Simulation summary

## MnSn2 in I4/mcm, -0.75% biaxial strain in the (100) plane
PBEsol results
density of states within about 0.2 eV of the Fermi level: 0.560 states/eV per atom
spin polarisation near the Fermi level: -33.69 %
largest spin moment on one atom: 2.135 μB
mean in-plane stress, positive in tension: -1.738 GPa
lab value: unstrained MnSn2 (tetragonal, I4/mcm): ordered moment 2.3 μB (for Mn, neutron diffraction)

## PbBi5 in P-62m, at 3 GPa
PBE results
remark: doubtful
density of states within about 0.2 eV of the Fermi level: 0.535 states/eV per atom

## FePd in P63/mmc
PBE results
density of states within about 0.2 eV of the Fermi level: 0.838 states/eV per atom
mean Fermi velocity: 3.535 10⁵ m/s
spin polarisation near the Fermi level: -66.20 %
largest spin moment on one atom: 2.930 μB
Drude plasma energy (mean over directions): 5.807 eV
Drude plasma energy (in the basal plane): 6.178 eV
lab value: FePd (CuAuI type, P4/mmm): ordered moment 2.85 μB (for Fe)

## NaMoC3 in Pm-3m
r2SCAN+rVV10 results
density of states within about 0.2 eV of the Fermi level: 0.643 states/eV per atom

## NbCr2Si6 in C222, +2% biaxial strain in the (001) plane
AM05 results
density of states within about 0.2 eV of the Fermi level: 0.428 states/eV per atom

## Zr2CN in R-3m
LDA results
remark: doubtful: the k-mesh, or the interpolation on it, may be too coarse
density of states within about 0.2 eV of the Fermi level: 0.245 states/eV per atom

## LaNi2Ge2 in I4/mmm
PBEsol results
density of states within about 0.2 eV of the Fermi level: 0.819 states/eV per atom

## VSn2S6 in P-3m1
LDA results
density of states within about 0.2 eV of the Fermi level: 0.323 states/eV per atom
spin polarisation near the Fermi level: 84.16 %
largest spin moment on one atom: 1.073 μB